Calculated properties

DFT (PBEsol) gives the (001) facet of B1 LiCl (film 5.1 angstroms in thickness) an electron affinity of 1.31 eV.